ordered ZnS$_{0.5}$Te$_{0.5}$ in I-42d
functional: r²SCAN
bulk modulus: 62 GPa

Cs2Ca2PAs in P4mm
functional: MACE-MPA-0 (machine-learned potential)
bulk modulus: 24 GPa

C$_{7}$H$_{6}$N$_{4}$Te$_{3}$ in P-1
functional: PET-MAD-S 1.6+D3(BJ) (machine-learned potential)
bulk modulus: 8 GPa

SrMnP in P4/nmm, at 4.5 GPa
functional: SevenNet-l3i5 (machine-learned potential)
remark: doubtful: it relaxed to a cell whose proportions differ from the given one's by over 8%
bulk modulus: 74 GPa

YZrGe in P4/nmm
functional: MACE-MPA-0 (machine-learned potential)
bulk modulus: 78 GPa

Co$_{7}$Al in Fm-3m
functional: PBEsol
bulk modulus: 222 GPa

Ti$_{2}$Si$_{2}$O$_{7}$ in C2/m
functional: MACE-MPA-0 (machine-learned potential)
bulk modulus: 159 GPa

Y$_{2}$Co$_{2}$O$_{5}$ in P4$_{2}$/m
functional: PBEsol
bulk modulus: 172 GPa

Mg$_{2}$HfZrSb$_{4}$ in P2/m
functional: PET-MAD-S 1.6 (machine-learned potential)
bulk modulus: 63 GPa

V3MnIr4 in Cmmm
functional: PET-OMat-S (machine-learned potential)
bulk modulus: 210 GPa

Cs$_{3}$NaAu$_{2}$Sb$_{2}$ in Pm
functional: PBEsol
bulk modulus: 14 GPa

Ni$_{2}$Au$_{2}$Sn$_{3}$ in Amm2
functional: PET-OMat-S (machine-learned potential)
bulk modulus: 86 GPa

C14H8S2 in P21/c
functional: r2SCAN+D3(BJ)
bulk modulus: 12 GPa

RaP$_{2}$O$_{6}$ in P-31m, on the lattice of RaAs2O6
functional: PBEsol
bulk modulus: 68 GPa

Hf$_{3}$Co$_{4}$Al in R-3m, on the lattice of Hf3Ru4Al
functional: PBEsol
bulk modulus: 117 GPa

MnRh$_{2}$SO$_{8}$ in P2/m
functional: MACE-MPA-0 (machine-learned potential)
bulk modulus: 148 GPa

Co$_{4}$Pt$_{3}$Ni$_{3}$ in P3m1
functional: PET-OMat-S (machine-learned potential)
bulk modulus: 207 GPa

La$_{3}$Zn$_{2}$Sn$_{2}$ in Immm
functional: MACE-MPA-0 (machine-learned potential)
bulk modulus: 51 GPa

VZnCd$_{2}$In$_{3}$ in C2/m
functional: SevenNet-l3i5 (machine-learned potential)
bulk modulus: 44 GPa

W3NbAl2N2 in P3m1
functional: PET-MAD-S 1.6 (machine-learned potential)
bulk modulus: 223 GPa

GeSSe in P2
functional: LDA
bulk modulus: 36 GPa

BaReF$_{6}$ in R-3m
functional: PBEsol
bulk modulus: 55 GPa

Cu$_{4}$Ni in I4/mmm
functional: EAM (force field)
bulk modulus: 133 GPa

YCuGa in C2/m
functional: r²SCAN
bulk modulus: 87 GPa

Sn$_{3}$CdS$_{4}$ in Pm-3m
functional: LDA
bulk modulus: 68 GPa

C5H5Cl3GaN in P21/c
functional: rVV10
bulk modulus: 12 GPa

Hf$_{10}$PdPt in C2/m, on the lattice of Ti10PdPt
functional: r²SCAN
bulk modulus: 259 GPa

Al5P3As2 in C2
functional: PET-MAD-S 1.6 (machine-learned potential)
bulk modulus: 74 GPa

NbTa2SiC4 in P3m1
functional: PBEsol
bulk modulus: 213 GPa

ordered In$_{0.25}$Ga$_{0.75}$N in R3m
functional: PET-OMAD-S (machine-learned potential)
bulk modulus: 162 GPa

Pd$_{3}$Pt$_{2}$Ni$_{3}$ in R3m
functional: EAM (force field)
bulk modulus: 191 GPa

perovskite SrNbNO$_{2}$
functional: PET-MAD-S 1.6 (machine-learned potential)
bulk modulus: 168 GPa